At the GGA-PBEsol level, the band of the bend of NH bonded to Mo and N (mixed with the rock of NH2 bonded to N; the higher in wavenumber of 2 such; one mode per cell) at the reacting site after the step O-MoCl4* + N2H4 → O-MoCl3(NHNH2)* + HCl (earlier: MoCl5 binds at O-H and loses Cl as HCl) on OH-terminated α-cristobalite SiO₂(101) with 4.9 single Si-OH groups per nm² (cell area 1.6 nm²) (remark: not checked against measurements; the product may have lower forms) shows an integrated IR absorption intensity per cell, polarised along the surface normal of 0.0 km/mol.